Calculated properties

Task: estimate the PBEsol result for Si: the Si(001) surface with 1 As, 2 Cl and 2 H added, structure 82c2bc.
Answer: energy from the start -0.27 eV

Task: estimate the PBEsol result for HfO2: monoclinic HfO2 with 2 C and 1 N added, and 1 O removed, in charge state +1, structure 4e1270.
Answer: energy from the start -1.88 eV

Task: estimate the r2SCAN result for TiN: the TiN(001) surface with 1 N, 1 O and 2 H added, structure 8fda52.
Answer: energy from the start -0.61 eV

Task: estimate the PBEsol result for SiO2: α-quartz with 1 C and 2 H added, in charge state +2, structure ae474f.
Answer: energy from the start -0.28 eV

Q: What does r2SCAN give for ZrO2: monoclinic ZrO2 with 1 Nb added, and 1 O and 1 Zr removed, in charge state +1, structure 13daff?
A: The energy from the start is -0.28 eV.

Q: What does PBEsol give for Ge: germanium with 3 O added, structure 2ca268?
A: The energy from the start is -3.70 eV.

Q: What does r2SCAN give for Cu: the Cu(100) surface with 2 Cu and 1 Si added, structure 3d49b8?
A: The energy from the start is -0.83 eV.

Task: estimate the r2SCAN result for SiC: 4H-SiC with 3 C and 1 O added, and 2 Si removed, structure a258b6.
Answer: energy from the start -1.87 eV

Q: What does PBEsol give for MgO: MgO with 1 C, 1 O and 3 H added, and 1 Mg removed, in charge state +1, structure 85aaf4?
A: The energy from the start is -0.35 eV.

Task: estimate the r2SCAN result for GaN: GaN with 1 C, 1 Mg and 1 H added, and 1 Ga and 2 N removed, structure 9ba605.
Answer: energy from the start -1.86 eV

Task: estimate the PBEsol result for Ru: the Ru(0001) surface with 1 F and 2 H added, structure a8d9c0.
Answer: energy from the start -3.03 eV

Q: What does PBEsol give for Al2O3: α-Al2O3 with 1 Ga and 1 O added, and 1 Al removed, structure 574e94?
A: The energy from the start is -0.33 eV.

Task: estimate the PBEsol result for InP: the InP(110) surface with 2 O and 1 S added, structure eee3bc.
Answer: energy from the start -0.52 eV